DFT results

PBEsol gives the (001) surface of Zr2Al5Ge in Cmmm an electron work function of 3.99 eV.
r2SCAN gives the (100) face of SrErPt4 in F-43m, #216 an electron work function of 3.25 eV.
r2SCAN gives the (10-11) surface of Zr4CuAl7 in R-3m an electron work function of 4.03 eV.
PBEsol predicts that the (105) face of Pd2Al5 in I4/mmm, #139 has an electron work function of 4.45 eV.
r2SCAN gives the (100) face of Cu3Ti3O8 in P4332, #212 an electron work function of 4.89 eV.
r2SCAN gives the (10-11) face of YFe3 in R-3m, #166 an electron work function of 3.05 eV.
r2SCAN predicts that the (111) face of SrHf2ZrN4 in P2/m, #10 has an electron work function of 1.50 eV.
r2SCAN predicts that the (0001) surface of Mg2V4B9 in R-3m has an electron work function of 3.98 eV.
PBEsol gives the (100) face of Sc2ON in I41/amd, #141 an electron work function of 1.60 eV.
r2SCAN+rVV10 gives the (0001) face of Mo2N3 in P63/mmc, #194 an electron work function of 7.09 eV.
r2SCAN predicts that the (100) face of LaOs4B4 in P42/n, #86 has an electron work function of 5.01 eV.
r2SCAN predicts that the (001) face of KHf2S4 in P21/m, #11 has an electron work function of 0.71 eV.
r2SCAN gives the (312) face of MnFe6Si in Pm-3, #200 an electron work function of 4.15 eV.
r2SCAN predicts that the (010) face of PdTaO4 in Cmmm, #65 has an electron work function of 6.12 eV.
r2SCAN predicts that the (11-20) surface of CaThPd6B in R3m has an electron work function of 4.10 eV.
r2SCAN predicts that the (001) face of TiTa3PbB4 in Immm, #71 has an electron work function of 4.31 eV.